DFT results

Calculations on Ba2CaTe3 (Fddd) with r2SCAN+rVV10 yield a mean Ba Bader volume of 29.1 Å^3, a mean Ca Bader volume of 15.8 Å^3 and a mean Te Bader volume of 53.9 Å^3.